Calculated properties

Q: What does r2SCAN+rVV10, quasi-harmonic to first order give for Sb3Te2 (space group R-3m)?
A: The mean linear CTE (300–1000 K, r2SCAN) is 17.0 ppm/K, the thermal pressure coefficient αK_T at 300 K calculated with r²SCAN is 2.00 MPa/K, the average Grüneisen parameter at 300 K (r2SCAN) is 1.52 and the average linear thermal expansion coefficient at 300 K (dispersion-corrected r2SCAN) is 16.66 ppm/K.

Task: estimate the r2SCAN+rVV10, quasi-harmonic to first order result for rhombohedral BeS₄Zn₃ (space group R3m, #160).
Answer: mean linear CTE (300–1000 K, r2SCAN) 8.0 ppm/K, thermal pressure coefficient αK_T at 300 K calculated with r²SCAN 1.71 MPa/K, average Grüneisen parameter at 300 K (r2SCAN) 0.87 and r²SCAN orientation-averaged coefficient of linear thermal expansion at 300 K 6.9 ppm/K

Q: What does r2SCAN+rVV10, quasi-harmonic to first order give for CdIn4Sb4S (space group R3m)?
A: The mean linear CTE (300–1000 K, r2SCAN) is 6.0 ppm/K, the thermal pressure coefficient αK_T at 300 K calculated with r²SCAN is 0.79 MPa/K, the average Grüneisen parameter at 300 K (r2SCAN) is 0.65, the r²SCAN orientation-averaged coefficient of linear thermal expansion at 300 K is 5.7 ppm/K, the coefficient of thermal expansion α_a in the a direction at 300 K calculated with r2SCAN is 6.2 ppm/K and the linear thermal expansion coefficient along the b axis at 300 K (r2SCAN) is 6.2 ppm/K.

Q: What does r2SCAN+rVV10, quasi-harmonic to first order give for monoclinic Se₂Ta₃Te₄ (space group C2/m, #12)?
A: The mean linear CTE (300–1000 K, r2SCAN) is 17.4 ppm/K, the thermal pressure coefficient αK_T at 300 K calculated with r²SCAN is 1.52 MPa/K, the average Grüneisen parameter at 300 K (r2SCAN) is 0.96 and the r²SCAN orientation-averaged coefficient of linear thermal expansion at 300 K is 16.8 ppm/K.

Q: What does r2SCAN+rVV10, quasi-harmonic to first order give for orthorhombic Cu₂MgS₄Si (space group Pmn2₁, #31)?
A: The mean linear CTE (300–1000 K, r2SCAN) is 9.6 ppm/K, the thermal pressure coefficient αK_T at 300 K calculated with r²SCAN is 2.05 MPa/K, the average Grüneisen parameter at 300 K (r2SCAN) is 1.06 and the r²SCAN orientation-averaged coefficient of linear thermal expansion at 300 K is 8.5 ppm/K.

Task: estimate the r2SCAN+rVV10, quasi-harmonic to first order result for Ti2Ge (space group P-62m).
Answer: mean linear CTE (300–1000 K, r2SCAN) 8.9 ppm/K, thermal pressure coefficient αK_T at 300 K calculated with r²SCAN 3.41 MPa/K, average Grüneisen parameter at 300 K (r2SCAN) 1.45 and r²SCAN orientation-averaged coefficient of linear thermal expansion at 300 K 8.1 ppm/K

Q: What does r2SCAN+rVV10, quasi-harmonic to first order give for monoclinic Ba₂Sb₃Zn₂ (space group C2/m, #12)?
A: The mean linear CTE (300–1000 K, r2SCAN) is 15.2 ppm/K, the thermal pressure coefficient αK_T at 300 K calculated with r²SCAN is 1.83 MPa/K, the average Grüneisen parameter at 300 K (r2SCAN) is 1.41 and the average linear thermal expansion coefficient at 300 K (dispersion-corrected r2SCAN) is 14.97 ppm/K.